Calculated properties

Compound  Symmetry  Theory  Result
Zn$_5$IrZr$_6$  Cmmm, orthorhombic  DFT (r2SCAN)  elastic stiffness constant C$_{44}$ 56.7 GPa; elastic stiffness constant C$_{55}$ 62.9 GPa; elastic stiffness constant C$_{66}$ 17.9 GPa
Pd$_2$Sr$_6$O  P2$_1$/c, monoclinic  DFT (r2SCAN)  enthalpy of formation -0.92 eV/atom
W$_2$AcLiO$_8$  P-1, triclinic  DFT (r2SCAN)  E$_{hull}$ 0.0 meV atom⁻¹; atomisation energy per atom 6.40 eV/atom; calculated density 7.21 g cm⁻³; E$_{form}$ (SOC) -2.744 eV/atom
ZrEuS$_3$  Pnma, orthorhombic  DFT (r2SCAN)  volume-normalized absorption cross section of a small nanosphere in water (400–700 nm) 3.8 μm²/μm³; volume-normalized absorption cross section of a small nanosphere in water (700–1350 nm) 3.2 μm²/μm³
MgSrBaS$_3$  Pnma, orthorhombic  hybrid DFT (HSE06)  computed VBM–CBM gap 3.29 eV
Ru$_7$Sc$_4$Ge$_6$  Im-3m, cubic  DFT (r2SCAN)  ε$_2$^inter(0.5 eV) 48; ε$_2$^inter(0.75 eV) 40; ε$_2$^inter(1 eV) 32; ε$_2$^inter(1.25 eV) 31; ε$_2$^inter(1.5 eV) 20; ε$_2$^inter(2 eV) 22
Sn$_3$WP$_6$O$_{24}$  R3, rhombohedral  DFT (r2SCAN)  splitting of the top two valence bands 0.00 eV
Hg4CdF12  I4/mmm  DFT (r2SCAN)  real part of the dielectric function at 633 nm 1.7; Im(ε) at 633 nm 0.64
RhAuS$_2$  C2/c, monoclinic  DFT (r2SCAN)  effective mass of electrons 0.34 m₀
URb$_2$Cl$_5$F  Cm, monoclinic  hybrid DFT (HSE06)  largest sphere-integrated U moment magnitude 1.60 Bohr magnetons
TlVI3  C2/c  r2SCAN+U+rVV10  EFG V$_{zz}$ (Tl) 7.93 ×10²¹ V/m²; asymmetry parameter of the electric field gradient at Tl 0.27; EFG V$_{zz}$ (V) -1.23 ×10²¹ V/m²; asymmetry parameter of the electric field gradient at V 0.55; absolute value of eQV_zz/h at the vanadium nucleus 1.55 MHz; highest-frequency V NQR line 0.322 MHz
SrCoZnGe2  I-4m2  DFT (r2SCAN)  number of 3d electrons per cobalt atom in filled states 7.8; barycentre of the filled part of the Co 3d band referenced to the Fermi energy -2.34 eV; number of 3d electrons per zinc atom in filled states 9.9; barycentre of the filled part of the Zn 3d band referenced to the Fermi energy -7.76 eV; number of 4s electrons per germanium atom in filled states 1.6; barycentre of the filled part of the Ge 4s band referenced to the Fermi energy -8.89 eV